With PBEsol, we obtain for A15 triniobium germanide (Pm-3n) an E<sub>f</sub> of -0.33 eV/atom.